First-principles data

Within HISS, a Ge dangling bond (backed by two Ge and one O) near the interface of Al2O3 on Ge(001) (0.9 Å into the Ge from interface 1, the upper (001) face of Ge against Al2O3, total charge +1, reaction: Ge-H + H on an anion → bare Ge + H2) (remark: one path at one site in one model; the bonds that change differ from those named; not checked against measurements) is found to have an energy of the initial state relative to the neutral dangling bond alone, H2 in the gas and a hole at the valence edge of Ge of -1.54 eV and an energy of the transition state relative to the neutral dangling bond alone, H2 in the gas and a hole at the valence edge of Ge of 0.55 eV.
Within DFT-LDA, a parallel bilayer of InSe sliding from AbbA BccB to AbbA CaaC stacking (at -2% biaxial strain, sites lettered from the bottom, anions in capitals) (remark: not checked against measurements; the LDA lacks long-range dispersion) is found to have an interlayer binding energy of 9.85 meV/Å².
NH/Mo(111) (surface cell area 1.2 nm²) was studied in rev-vdW-DF2, where its work function (0.8 per nm²) equals 4.11 eV, its mean Bader charge per adsorbate (0.8 per nm²) equals -0.98 e, its work function (3.3 per nm²) equals 3.67 eV, its mean Bader charge per adsorbate (3.3 per nm²) equals -1.00 e, its work function (5.8 per nm²) equals 3.24 eV and its mean Bader charge per adsorbate (5.8 per nm²) equals -1.01 e.
the 8-formula-unit anatase TiO2 cell containing 1 substitutional Ca_Ti and 2 interstitial H_i (most stable configuration found, fully relaxed cell, P1 symmetry) was studied in DFT-LDA (remark: not checked against measurements), where its computed band gap equals 2.30 eV.
gaseous PMeCl2 was studied in PBE0-D3(BJ), where its dipole moment equals 2.14 D, its HOMO energy equals -7.54 eV, its computed HOMO-LUMO gap equals 6.50 eV, its zero-point energy equals 107.3 kJ/mol, its standard entropy at 298 K equals 321 J/(mol K) and its harmonic wavenumber of the strongest infrared band equals 499 cm-1.
Within LAK on r2SCAN geometries, Si3Ge:Ga (P-4m2, [Ga] = 3.8×10²⁰ cm⁻³, 1.04% of Si sites) (ordered alloy, periodic array of neutral dopants, site beside 2 Si and 2 Ge, at the undoped r2SCAN lattice, site symmetry mm2, no spin-orbit coupling) (remark: not checked against measurements; another form is close in energy, and other methods may prefer it) is found to have a shift of the valence band edge on doping (aligned at the host's cores) of 0.086 eV, a spectral weight kept by the valence band edge of 93 %, a share of the valence band edge on Ga of 3.5 %, a shift of the conduction band edge on doping (aligned at the host's cores) of 0.029 eV, a spectral weight kept by the conduction band edge of 99 % and a share of the conduction band edge on Ga of 0.4 %.
Within transition-state theory on HSE06-D3(BJ)//r2SCAN+rVV10, the reaction [C4H4N]* + HfCp(NMe2)3 → NMe2* + [C4H4N]Hf(C5H5)(NMe2)2 (HfCp(NMe2)3 = (cyclopentadienyl)tris(dimethylamido)hafnium) at a full inhibitor layer of pyrrole (bound by pyrrole + OH* → C4H4N* + H2O; 3.3 per nm²) on a-HfO2 slab with 6.7 surface OH per nm² (10 Pa gas pressure, 1.19 nm² cell) (remark: not checked against measurements; one patch of a glass that a learned potential made; with estimated vibrations) is found to have a Arrhenius activation energy of desorption of the gaseous product (250 °C) of 1.16 eV and a log10 of the rate constant of desorption of the gaseous product in s⁻¹ (250 °C) of 10.0.
Within optB88-vdW//rev-vdW-DF2, the reaction CCHCHCCHCHC* → CCHCHCCHCC* + H* on Rh(211) (remark: not checked against measurements) is found to have a reaction energy (each species adsorbed separately) of 0.77 eV.
gaseous Cu(acac)(SMe2) (acac: acetylacetonato) was studied in PBE0-D3(BJ), where its shortest Cu-O distance (centre to ligand) equals 1.948 Å, its longest Cu-O distance (centre to ligand) equals 1.953 Å, its Cu-S distance (centre to ligand) equals 2.120 Å, its intrinsic atomic orbital charge on the central Cu equals 0.64 e and its Bader charge on the central Cu equals 0.64 e.
Within r2SCAN meta-GGA, N at the coincidence interface of Cu(111) with N-terminated TiN(111) (substituting for Cu 1.7 Å from the interface plane, one solute atom per 0.66 nm², matched at 4:3 surface cells, rotated by 30°, TiN strained by -2.4% and -2.4%) (remark: not checked against measurements; an idealized interface, with no sites tried inside the TiN) is found to have a segregation energy from an interstitial site in bulk Cu (negative if bound) of 0.42 eV.
an α-In2Se3-type monolayer of In2S3 (at -2% biaxial strain, in a form with sixfold metals and the middle anion centred (AbCaB), on the polar form's lattice) was studied in GGA-PBEsol (remark: not checked against measurements), where its energy relative to the polar form equals -60.66 meV per 5-atom cell.
the aqueous equilibrium [Cd(NH2OH)(H2O)5]²⁺ ⇌ [Cd(NH2OH)(OH)(H2O)4]⁺ + H⁺ (ligand, in any protonation state: hydroxylamine) was studied in LC-ωPBE-D3(BJ)/SMD//B3LYP-D4 with no outer waters and a literature proton hydration energy (remark: the same calculation in ωB97M-V/SMD missed its lab check; the method's mean absolute error on like measurements is 4.1 log units), where its pKa at 25 °C equals 8.8.
CH adsorbed on the Si-terminated CoSi2(111) surface was studied in optB88-vdW//rev-vdW-DF2 (remark: the same calculation in rev-vdW-DF2 missed its lab check), where its formation energy (against CH4(g) and H2(g)) equals 1.95 eV.
Within rev-vdW-DF2//r2SCAN+rVV10, the reaction aniline → NHPh* + H* (by N-H scission, with further changes of bonds) on clean C54-TiSi2(001) surface (1.57 nm² supercell) (remark: r2SCAN+rVV10 missed its lab check on barriers; includes a rearrangement of the surface; other bonds change too; the slab has a lower form) is found to have an activation barrier (from the adsorbed state) of 0.96 eV.
Within HSE06 on r2SCAN geometries, an In atom (bonded to 6 O at 2.11 to 2.34 Å) in amorphous indium gallium zinc oxide with an atomic ratio of In:Ga:Zn = 3:1:1 (defect-free, melt-quenched sample 4) (remark: such values missed their lab check, which had only other elements; a learned potential made the glass; the sign means little, as η is near 1) is found to have a quadrupole coupling C_Q of ¹¹⁵In of -182 MHz.
Within r2SCAN ΔSCF on r2SCAN+rVV10 geometries, a C atom (in C6H17N2OZr; bonded to 3 H and N; C-N 1.45 Å) of the adsorbed product of the step O-Zr(NEtMe)3* + H2O → O-Zr(NEtMe)2(OH)* + HNEtMe (earlier: Zr(NEtMe)4 binds at O-H and loses NEtMe as HNEtMe) on α-cristobalite SiO2(101) with 4.9 Q³ silanols/nm² (θ = 0.61 nm⁻²) (remark: its lab check passed, but had no case like this; the product may have lower forms) is found to have a core-level C 1s binding energy (from the vacuum level of the adsorbate-free surface, calibrated to one measured line) of 291.13 eV.
the gas-phase dissociative ionization e⁻ + MoF2Cl → MoFCl⁺ + F + 2 e⁻ was studied in ωB97M-V//ωB97X-D3(BJ) (remark: not checked against measurements), where its thermochemical threshold energy at 0 K equals 14.08 eV.
An O atom (bonded to 1 In and 3 Zn; 3.01 Å from the defect) at an O vacancy holding one H (charge +1; as H on metal; the missing O was bonded to 4 Zn; nearest metals Zn at 2.0 Å, Zn at 2.1 Å, Zn at 2.2 Å, Zn at 2.6 Å and Zn at 3.6 Å) in amorphous InZnO_x (In/Zn = 1/5) was studied in HSE06 on r2SCAN geometries (remark: such values missed their lab check; a learned potential made the glass; includes a lasting rearrangement of the glass), where its quadrupole coupling C_Q of ¹⁷O equals -1.74 MHz.
Within transition-state theory on rev-vdW-DF2//r2SCAN+rVV10, the etch step *PtBr + *Br → PtBr2(g) (the Pt is an adatom, and takes Br from the terrace) on Pt(111) with its terrace covered by 0.9 Br per nm² (1.07 nm² surface cell) (remark: not checked against measurements; a higher saddle may lie on the way; its electronic state is in doubt; the products lie above the transition state) is found to have a log10 of the rate constant of crossing the barrier in s⁻¹ (25 °C) of 10.3, a log10 of the rate constant of crossing the barrier in s⁻¹ (250 °C) of 11.3 and a log10 of the rate constant of crossing the barrier in s⁻¹ (600 °C) of 11.9.
Within PBEsol (partly with r2SCAN force constants) + T-matrix and Boltzmann transport, cadmium on a lattice site (CdC) in cubic diamond (C) (q = +1, 3 unpaired spins, without phonon-carrier scattering) (remark: the same calculation in r2SCAN missed its lab check on dopants that give free carriers; leaves out scattering by the defect's spin or reorientation; from a small supercell, whose images affect the defect strongly) is found to have a threshold defect concentration (lowering the lattice thermal conductivity at 300 K by 10%) of 1.4e+18 cm⁻³ and a threshold defect concentration (lowering the lattice thermal conductivity at 300 K by 50%) of 2e+19 cm⁻³.
Within r2SCAN+rVV10//PBE0-D3(BJ), the gas-phase reaction Al(iPr-amd)(C2H5)2 → Al(iPr-amd) + CH3CH2CH2CH3 (iPr-amd: N,N'-diisopropylacetamidinate) (remark: not checked against measurements) is found to have a reaction enthalpy at 298 K of 171.6 kJ/mol.
Within r2SCAN+rVV10, a C atom (bonded to 3 H and C; one of 2 alike) of intact adsorbed Ru(EtCp)2 on bare amorphous InGaZnO4 (coverage 0.86 per nm²) (remark: one small patch, and a learned potential made the glass; a bond of the surface opens) is found to have a bond length C-H of 1.09 Å, a bond length C-C of 1.52 Å and a height above the adsorbate-free surface's top heavy atom of 3.3 Å.
An O atom (bonded to 4 In at 2.10 to 2.31 Å) in amorphous indium gallium zinc oxide with an atomic ratio of In:Ga:Zn = 2:3:1 (defect-free, melt-quenched sample 2) was studied in r2SCAN with semicore states (remark: such values missed their lab check; a learned potential made the glass; the sign means little, as η is near 1), where its quadrupole coupling C_Q of ¹⁷O equals -2.36 MHz.
fluorine interstitial at the Σ5 (210)[001] symmetric tilt GB in RuAl (CsCl structure type) (areal solute density 1/1.19 nm⁻²) was studied in RPBE (remark: not checked against measurements), where its Rice-Wang change in the work of separation per solute atom (negative if embrittling) (solute at its most stable site on either fracture surface) equals -3.65 eV.